According to MACE-MPA-0 (machine-learned potential), V$_2$WO$_8$ in Cmm2 ((001)-plane biaxial strain: +1%, cell clamped out of plane) has an E$_{strained}$ − E$_{unstrained}$ of 3.594 meV atom⁻¹ and an average in-plane stress (tensile positive) of 4.210 GPa.

At the GGA-PBEsol level, BaIrGeO6 in P312 (+2% biaxial strain in the (0001) plane) (remark: doubtful) shows an E$_{strained}$ − E$_{unstrained}$ of 8.634 meV atom⁻¹ and an average in-plane stress (tensile positive) of 4.955 GPa.